{"formula": "WGeSi", "sg": "I4mm", "xc": "PBEsol", "unit cell dimension a [Å]": 3.255, "c-axis lattice parameter [Å]": 8.005}
{"formula": "Cu₂GaBSe₄", "sg": "I4̄, #82", "case": "neutral Seᵢ center, 32-atom supercell, referenced to the pure elements", "xc": "MACE-MPA-0 (machine-learned potential)", "ΔE_f [eV]": 2.2}
{"formula": "Ta₂W₂Mo(010) surface", "sg": "Cm, #8", "case": "thickness t = 9.0 Å", "xc": "r2SCAN+rVV10", "remark": "doubtful: it includes the strain energy of another functional's geometry", "E_surf [J/m²]": 3.4}
{"formula": "LiCo₂GaO₄", "sg": "C2/m, #12", "xc": "r2SCAN+rVV10", "volume [Å³ per atom]": 10}
{"formula": "V₂ClF₂Br₃", "case": "atomically thin sheet", "xc": "r2SCAN", "magnetization M [Bohr magnetons per atom]": 0.5}
{"formula": "AlB2P3", "sg": "P3m1", "case": "(11-20) surface, 3.4 Å film", "xc": "HSEsol", "computed E_g [eV]": 2.3}
{"formula": "HfZr2N4", "sg": "I-42d", "xc": "r2SCAN", "remark": "doubtful", "hole effective mass (harmonic mean over directions) [m_e]": 1.243}
{"formula": "Pb₂HfTiO₆", "sg": "P4/mmm, #123", "xc": "LDA+U", "volume [Å³ per atom]": 13}